amorphous SiO2 film surface with an areal OH density of 4.1/nm², reaction O-H* + Ru(dmbd)(CO)3 → O-Ru(CO)3(dmbd·H)* (Ru(dmbd)(CO)3 = tricarbonyl(2,3-dimethylbutadiene)ruthenium) at a full inhibitor layer of bis(dimethylamino)dimethylsilane (bound by SiMe2(NMe2)2 + H* → SiC4H12N* + C2H7N; 2.1 per nm²), less one molecule per cell,, slab cell with a surface area of 1.45 nm² by r2SCAN+rVV10 (remark: one patch of a glass that a learned potential made; the reference layer relaxed to a lower form; the slab has a lower form) => transition-state H–C distance (reacting atoms) 1.41 angstrom, transition-state Ru–O distance (reacting atoms) 2.20 angstrom, transition-state O–H distance (reacting atoms) 1.25 angstrom, transition-state Ru–C distance (reacting atoms) 2.28 angstrom